First-principles data

DFT-r2SCAN predicts that the Ti 2p core level of Ti3W in Fm-3m (reference: titanium, in space group 194) has a core-level shift due to final-state effects of 0.18 eV.